DFT results

Co transport along the (112̄2)/[11̄00] symmetric tilt grain boundary in hexagonal close-packed Ru by DFT-r2SCAN (remark: this method missed its lab check) → energy of the substitutional Co above the most stable state of Co there 0.00 eV, energy of the pair of substitutional Co and a vacancy on Ru sites above the most stable state of Co there 2.28 eV, energy of the Co interstitial or interstitialcy above the most stable state of Co there 2.57 eV
Co diffusion along the Σ13 (431)[-111] symmetric tilt grain boundary in fcc Cu by DFT-r2SCAN (remark: this method missed its lab check) → energy of the substitutional Co above the most stable state of Co there 0.00 eV, energy of the pair of substitutional Co and a vacancy on Cu sites above the most stable state of Co there 0.13 eV, energy of the Co interstitial or interstitialcy above the most stable state of Co there 0.12 eV